1. cubic copper oxyselenite: r2SCAN+U opposite-spin valence band edge below the VBM 0.20 eV, CBM offset between the two spin channels 0.03 eV
2. In5Sb (Cmmm): DFT-r2SCAN unscreened Drude plasma frequency ħω_p 7.29 eV, minimum unscreened plasma energy over polarizations 5.94 eV, lowest-energy plasmon 11.78 eV, −ε′/ε″ (633 nm) 1.6, solar absorptance of an opaque sample 15 %, T_vis of a 10 nm film 14 %
3. monoclinic Sn5SrTe6 (C2/m): r2SCAN + spin-orbit coupling spin splitting ΔE_VB 0.00 meV, spin-splitting coefficient α_VB 0.00 eV Å, magnitude of the conduction-band spin splitting 0.00 meV, SOC-induced spin-splitting parameter α (conduction band) 0.00 eV Å
4. orthorhombic In3ZnY2 (Fmmm): DFT-r2SCAN imaginary part of the interband dielectric function at 0.5 eV 29, imaginary part of the interband dielectric function at 0.75 eV 24, imaginary part of the interband dielectric function at 1 eV 21, imaginary part of the interband dielectric function at 1.25 eV 22, imaginary part of the interband dielectric function at 1.5 eV 19, imaginary part of the interband dielectric function at 2 eV 23
5. monoclinic Ga2Co4La3 (C2/m): DFT-r2SCAN (remark: metallic, and in good metals electrons carry most of the heat) Pugh's ductility index (B/G) 3.37, v_l 3.78 km s⁻¹, v_t 1.74 km s⁻¹, average speed of sound 1.96 km s⁻¹, Θ_D 215 K, theoretical minimum κ_L 0.55 W m-1 K-1
6. orthorhombic Nb2YbLi2O7 (Imm2): DFT-r2SCAN spin polarisation of the current 19 %
7. orthorhombic copper selenate (Pnma): DFT-HSE06 largest sphere-integrated Cu moment magnitude 0.79 Bohr magnetons [experiment: ordered moment = 0.9 μB (for Cu, 7.2 K)]
8. monoclinic YCeNa2S4 (P2/m): r2SCAN shifted to the HSE06 gap direct absorption edge (α = 1 μm⁻¹) 2.92 eV, calculated blueshift of the absorption onset from the bandgap 0.13 eV, direct absorption edge (α = 10 μm⁻¹) 5.46 eV, direct absorption coefficient at 589 nm 0.00 per μm, maximum theoretical PV efficiency for a 0.5-micrometer-thick absorber (direct absorption only) 4.7 %
9. monoclinic AuPbAsO4 (P2/c): r2SCAN shifted to the HSE06 gap calculated blueshift of the absorption onset from the bandgap 0.92 eV, direct absorption edge (α = 10 μm⁻¹) 3.69 eV, direct absorption coefficient at 589 nm 0.00 per μm, maximum theoretical PV efficiency for a 0.5-micrometer-thick absorber (direct absorption only) 4.2 %
10. KC3O4N5 (P21/c): DFT-HSE06 calculated bandgap 2.53 eV
11. Rb3NaMn2Cl8 (P-3m1): r2SCAN+U+rVV10 Mn–Cl nearest-neighbor distance 2.30 angstrom, Na–Cl nearest-neighbor distance 2.69 angstrom, Rb–Cl nearest-neighbor distance 3.10 angstrom
12. layered lithium iron(III) oxide (R-3m): r2SCAN+U V_zz(Li) 0.048 ×10²¹ V/m², Li quadrupolar asymmetry parameter η_Q 0.00, magnitude of C_Q(Li) 0.046 MHz, max. NQR freq. (Li) 0.023 MHz, V_zz(Fe) 1.30 ×10²¹ V/m², Fe quadrupolar asymmetry parameter η_Q 0.00
13. triclinic C8H8N2O3 (P-1): r2SCAN+rVV10 electron effective mass along a direction 26° from [1−10] 3.8 m₀, electron effective mass along a direction 12° from [110] 7.5 m₀, effective electron mass at 7° to the ab-plane normal 27 m₀
14. MgCu3Zn2 (P63/mmc): DFT-r2SCAN shear modulus G 46.4 GPa, Young's modulus 121 GPa, Poisson's ratio 0.30, D_calc 7.04 g/cc, bulk modulus −V(∂P/∂V) 97.8 GPa, elastic anisotropy (universal index) 0.14
15. cubic Ir2MnMg3 (Fd-3m): DFT-r2SCAN (remark: metallic, and in good metals electrons carry most of the heat) Pugh's ductility index (B/G) 1.65, v_l 4.76 km s⁻¹, v_t 2.76 km s⁻¹, average speed of sound 3.06 km s⁻¹, Θ_D 355 K, theoretical minimum κ_L 0.87 W m-1 K-1
16. hexagonal AmBa6Cl2F12 (P-6): DFT-r2SCAN unsigned on-site spin magnetic moment (Am, w/ SOC) 6.02 Bohr magnetons, net spin magnetic moment including spin–orbit interaction 6.87 μB per formula unit
17. cubic SnFe4Nb (F-43m): DFT-r2SCAN 450 nm reflectance 53 %, 550 nm reflectance 57 %, 633 nm reflectance 58 %, 650 nm reflectance 57 %
18. rhombohedral CdLi6F12 (R-3): DFT-r2SCAN magnetization M 0.21 μB/atom
19. Ti2Pd9Bi (P4/mmm): DFT-r2SCAN V_zz(Ti) -0.30 ×10²¹ V/m², Ti quadrupolar asymmetry parameter η_Q 0.00, magnitude of C_Q(Ti) 1.78 MHz, max. NQR freq. (Ti) 0.381 MHz, V_zz(Bi) 8.39 ×10²¹ V/m², Bi quadrupolar asymmetry parameter η_Q 0.00
20. orthorhombic RhFr2O3 (Cmcm): r2SCAN+rVV10 cell volume per atom 28.0 Å³ per atom
21. hexagonal Bi2ZnSc6 (P-62m): DFT-r2SCAN average partial charge on scandium by Bader partitioning 1.21 e, average partial charge on zinc by Bader partitioning -2.88 e, average partial charge on bismuth by Bader partitioning -2.18 e
22. tetragonal AuFr5O2Te (P4/mmm): r2SCAN+rVV10 cell volume per atom 40.1 Å³ per atom
23. orthorhombic Zn2AuIr (Cmmm): DFT-r2SCAN imaginary part of the interband dielectric function at 0.5 eV 12, imaginary part of the interband dielectric function at 0.75 eV 21, imaginary part of the interband dielectric function at 1 eV 23, imaginary part of the interband dielectric function at 1.25 eV 22, imaginary part of the interband dielectric function at 1.5 eV 21, imaginary part of the interband dielectric function at 2 eV 16
24. hexagonal Ir5Th (P6/mmm): DFT-r2SCAN perceptual lightness L* 84, CIELAB a* 2, yellowness (b*) 6, C* 7